First-principles data

Formula, Case, Method, Remark, Lattice thermal conductivity at room temperature for a defect concentration of 1 × 10¹⁷ cm⁻³ [W m⁻¹ K⁻¹], Lattice component of the thermal conductivity at room temperature with 1 × 10¹⁸ defects per cm³ [W m⁻¹ K⁻¹], Phonon thermal conductivity at room temperature and a defect density of 1 × 10¹⁹ cm⁻³ [W m⁻¹ K⁻¹], κ_latt(300 K) at a defect concentration of 1×10²⁰ cm⁻³ [W m⁻¹ K⁻¹]
4H-SiC, "C vacancy, 4H structure, h site of the C sublattice, defect charge +2, scattering by free carriers omitted, mean over directions", r²SCAN + T-matrix and Boltzmann transport, this method missed its lab check on dopants that give free carriers; the defect's scattering is probably a little low; a lower structure may have been missed; this charge state may not be the stable one, 427, 413, 337, 185